* La5As2O10Br [C2/m, #12]: r2SCAN meta-GGA E(VB) − E(VB−1) 0.20 eV
* Cs3Mg2CdCl9 [P-3m1, #164]: r2SCAN+rVV10 E(VB) − E(VB−1) 0.00 eV
* Tl2NbOF5 [I4mm, #107]: r2SCAN+rVV10 E(VB) − E(VB−1) 0.23 eV
* K3NdY2Se6 [C2/m, #12]: r2SCAN+rVV10 E(VB) − E(VB−1) 0.00 eV
* Sr2CuO2Cl [R-3m, #166]: r2SCAN meta-GGA E(VB) − E(VB−1) 0.05 eV
* LiZrO(PO4) [C2/c]: r2SCAN meta-GGA E(VB) − E(VB−1) 0.09 eV
* NaAuF5 [P-1, #2]: r2SCAN meta-GGA E(VB) − E(VB−1) 0.01 eV
* calcium monocarboaluminate (Ca4Al2(CO3)(OH)12·5H2O): r2SCAN+rVV10 E(VB) − E(VB−1) 0.21 eV
* LiGaSnSe4 [I-4, #82]: r2SCAN+rVV10 E(VB) − E(VB−1) 0.00 eV
* C9H9Cl2NO [P-1, #2]: r2SCAN+rVV10 E(VB) − E(VB−1) 0.00 eV
* ScGa3N4 [Cm, #8]: r2SCAN meta-GGA E(VB) − E(VB−1) 0.00 eV
* C11H20N2O4 [P-1, #2]: r2SCAN+rVV10 E(VB) − E(VB−1) 0.20 eV
* CaAl2GeO6 [R-3, #148]: r2SCAN meta-GGA E(VB) − E(VB−1) 0.07 eV
* Sr2BiGaS5 [Cmc2_1, #36]: r2SCAN+rVV10 E(VB) − E(VB−1) 0.10 eV
* Li2SnCl6 [P-31m, #162]: r2SCAN+rVV10 E(VB) − E(VB−1) 0.01 eV
* K4Pb9 [P2_1/m, #11]: r2SCAN meta-GGA E(VB) − E(VB−1) 0.24 eV
* Mg(HSeO3)2 [P2_1/c, #14]: r2SCAN meta-GGA E(VB) − E(VB−1) 0.00 eV
* RbSH·H2O [Cmc21]: r2SCAN+rVV10 E(VB) − E(VB−1) 0.15 eV
* NaLiCdBr4 [Imma]: r2SCAN+rVV10 E(VB) − E(VB−1) 0.00 eV
* NaCaPaS4 [Imma, #74]: r2SCAN+rVV10 E(VB) − E(VB−1) 0.36 eV
* C3H10N10O [P-1, #2]: r2SCAN+rVV10 E(VB) − E(VB−1) 0.09 eV
* Ba2Cu2SeSF2 [P4mm, #99]: r2SCAN meta-GGA E(VB) − E(VB−1) 0.00 eV
* Ra3Si6O12N2 [P-3, #147]: r2SCAN meta-GGA E(VB) − E(VB−1) 0.01 eV
* NaH3Se2O6 [P2_1/c, #14]: r2SCAN meta-GGA E(VB) − E(VB−1) 0.00 eV
* NaZnHP2O7 [P-1, #2]: r2SCAN meta-GGA E(VB) − E(VB−1) 0.00 eV
* Fr2Pt3Te4 [Fmmm, #69]: r2SCAN+rVV10 E(VB) − E(VB−1) 0.29 eV
* TbY3S6 [P2_1/m, #11]: r2SCAN meta-GGA E(VB) − E(VB−1) 0.37 eV
* Y3Ag3ZrSe8 [R-3m, #166]: r2SCAN+rVV10 E(VB) − E(VB−1) 0.00 eV
* LiBF4·H2O [Pnna, #52]: r2SCAN meta-GGA E(VB) − E(VB−1) 0.00 eV
* Cs4TlI5 [I4, #79]: r2SCAN+rVV10 E(VB) − E(VB−1) 0.39 eV
* Sr2AcPaSb4 [P2/m, #10]: r2SCAN+rVV10 E(VB) − E(VB−1) 0.18 eV
* SeICl [P1, #1]: r2SCAN+rVV10 E(VB) − E(VB−1) 0.83 eV